{"compound": "elementary step CHCCH* + * → CHC* + CH* on Mo(110)", "method": "harmonic transition-state theory on optB88-vdW//rev-vdW-DF2", "remark": "the same calculation in rev-vdW-DF2 missed its lab check on barriers", "log₁₀ of the forward rate constant kf (s⁻¹) at 200 °C": 8.0, "log₁₀ of the forward rate constant kf (s⁻¹) at 300 °C": 8.9, "log₁₀ of the forward rate constant kf (s⁻¹) at 400 °C": 9.6, "base-10 logarithm of the per-site reverse rate constant in s⁻¹ at 300 °C and unit coverages": 1.2}
{"compound": "reaction Ru(acac)* + O* → Ru(CH3C(O)CHC(CH2)O)* + OH* on Ru(0001)", "system": "acac: acetylacetonate", "method": "harmonic transition-state theory on r2SCAN+rVV10//rev-vdW-DF2", "remark": "the same calculation in rev-vdW-DF2 missed its lab check on barriers", "log10 of the site-normalized forward rate constant in s⁻¹ at unit coverages, 200 °C": -0.9, "log10 of the site-normalized forward rate constant in s⁻¹ at unit coverages, 300 °C": 1.3, "log10 of the site-normalized forward rate constant in s⁻¹ at unit coverages, 400 °C": 3.0, "base-10 logarithm of the per-site reverse rate constant in s⁻¹ at 300 °C and unit coverages": 0.7}